When Co3Pt12Zn in P4/mmm is calculated with r2SCAN, the plasma frequency is 5.17 eV, the rms Fermi velocity is 4.27 ×10⁵ m/s, the resistivity times mean free path is 8.69 ×10⁻¹⁶ Ω m², the lowest plasma frequency is 4.93 eV, the highest plasma frequency is 5.28 eV and the resistivity times mean free path along best axis is 8.42 ×10⁻¹⁶ Ω m².
We ran r2SCAN on the Ta-Nb-Ru compound Ta₄NbRu₃ in P4/mmm, #123 and found that its plasma frequency is 4.03 eV, its rms Fermi velocity is 4.34 ×10⁵ m/s, its resistivity times mean free path is 14.5 ×10⁻¹⁶ Ω m², its lowest plasma frequency is 3.99 eV, its highest plasma frequency is 4.05 eV and its resistivity times mean free path along best axis is 14.5 ×10⁻¹⁶ Ω m².
When SrRuRhP₂ (strontium ruthenium rhodium phosphide) in I4̄m2, #119 is calculated with r2SCAN, the plasma frequency is 3.61 eV, the rms Fermi velocity is 5.50 ×10⁵ m/s, the resistivity times mean free path is 22.3 ×10⁻¹⁶ Ω m², the lowest plasma frequency is 2.22 eV, the highest plasma frequency is 4.14 eV and the resistivity times mean free path along best axis is 17.5 ×10⁻¹⁶ Ω m².
We ran r2SCAN on La₄NS₃ in Cmmm, #65 and found that its plasma frequency is 3.18 eV, its rms Fermi velocity is 4.58 ×10⁵ m/s, its resistivity times mean free path is 24.0 ×10⁻¹⁶ Ω m², its lowest plasma frequency is 3.08 eV, its highest plasma frequency is 3.33 eV and its resistivity times mean free path along best axis is 21.0 ×10⁻¹⁶ Ω m².
We ran r2SCAN on the Sr-Ag-Sn compound Sr₃Ag₃Sn₈ in C2/m, #12 and found that its plasma frequency is 3.52 eV, its rms Fermi velocity is 6.51 ×10⁵ m/s, its resistivity times mean free path is 28.7 ×10⁻¹⁶ Ω m², its lowest plasma frequency is 1.80 eV, its highest plasma frequency is 4.21 eV and its resistivity times mean free path along best axis is 20.2 ×10⁻¹⁶ Ω m².
We ran r2SCAN on the Hf-Pt-Al compound HfPt₆Al in P4/mmm, #123 and found that its plasma frequency is 3.52 eV, its rms Fermi velocity is 3.90 ×10⁵ m/s, its resistivity times mean free path is 17.2 ×10⁻¹⁶ Ω m², its lowest plasma frequency is 3.40 eV, its highest plasma frequency is 3.58 eV and its resistivity times mean free path along best axis is 16.7 ×10⁻¹⁶ Ω m².
When ZrTiGa2 in P4/mmm is calculated with r2SCAN, the plasma frequency is 4.10 eV, the rms Fermi velocity is 4.73 ×10⁵ m/s, the resistivity times mean free path is 15.4 ×10⁻¹⁶ Ω m², the lowest plasma frequency is 3.90 eV, the highest plasma frequency is 4.19 eV and the resistivity times mean free path along best axis is 14.8 ×10⁻¹⁶ Ω m².
We ran r2SCAN on Ca2Ir2Ga3 in C2/m and found that its plasma frequency is 3.52 eV, its rms Fermi velocity is 4.83 ×10⁵ m/s, its resistivity times mean free path is 20.6 ×10⁻¹⁶ Ω m², its lowest plasma frequency is 2.63 eV, its highest plasma frequency is 4.32 eV and its resistivity times mean free path along best axis is 14.6 ×10⁻¹⁶ Ω m².